Computed values

When TaC (space group Fm-3m, no. 225) (tensile loading in the [110] direction, uniaxial stress state) is calculated with r2SCAN meta-GGA (remark: past the first instability in r2SCAN), the transverse strain ε_⊥ orthogonal to [001] and the load under an applied tensile strain of 25% is -6.6 %, the transverse strain ε_⊥ orthogonal to [001] and the load under an applied tensile strain of 27.5% is -7.0 %, the transverse strain ε_⊥ orthogonal to [001] and the load under an applied tensile strain of 30% is -7.5 %, the transverse strain ε_⊥ orthogonal to [001] and the load under an applied tensile strain of 32.5% is -7.8 %, the transverse strain ε_⊥ orthogonal to [001] and the load under an applied tensile strain of 35% is -8.0 % and the transverse strain ε_⊥ orthogonal to [001] and the load under an applied tensile strain of 37.5% is -8.3 %. When the Hf(Si)–Zr(Si) pair in α-quartz SiO2 (space group P3221, no. 154) (charge -1, spin 1/2, about C1 symmetry, nucleus: Zr with 4 O at 1.97 to 2.00 Å, part of the defect and with the most spin) is calculated with PBEsol on HSE06 geometries (remark: hardly checked against measurements for such a metal; a lower, rearranged state exists; the orbital term is left out, and may be large; the isotropic part lacks core polarization), the ⁹¹Zr anisotropic hyperfine coupling constant b (A∥ = a + 2b) is -13.5 MHz.